[r²SCAN+rVV10] Sb2TeS2 [R3m]: percent change in lattice parameter a per 1% change in volume = 0.15, relative change in cell parameter c (%) for a relative volume change of 1% = 0.70